First-principles data

Compound  Symmetry  Case  Theory  Result
baryte (barium sulfate)  -  (210) surface plane  r²SCAN  ionization energy 7.1 eV
Y2CSe  R-3m, No. 166  -  r2SCAN+rVV10  net magnetization 0.0 μB/atom